First-principles data

## wet-etch step in which aqueous H2F3⁻ breaks the Si-O bond of the SiO2 cluster model Si(OSiH3)(OH)2-OH, with 3 extra explicit water molecules and 1 M etchant, via an associative route
ωB97M-V/SMD//B3LYP-D4 results
remark: this method missed its lab check
electronic energy of the reactant complex relative to the separated reactants: -64.0 kJ/mol
electronic energy of the first transition state relative to the separated reactants (Si-F forms and H transfer): -25.2 kJ/mol
electronic energy of the first intermediate relative to the separated reactants (adduct): -54.7 kJ/mol
electronic energy of the second intermediate relative to the separated reactants (adduct): -64.7 kJ/mol
electronic energy of the second transition state relative to the separated reactants (Si-O breaks): -55.6 kJ/mol
electronic energy of the product complex relative to the separated reactants: -78.3 kJ/mol

## wurtzite GaN (P63mc, no. 186), O(N)–Sn(Ga) center, q = 0, point group Cs
RPBE at r²SCAN's lattice results
mean distance from O to 3 Ga neighbours (for the defect's O): 1.914 Å